DFT results

Formula & Space group & Case & Functional & Net magnetic moment [μB per atom] \\
\hline
SnAuCe & #186 & -1% uniaxial strain along [0001] & RPBE & 0.33 \\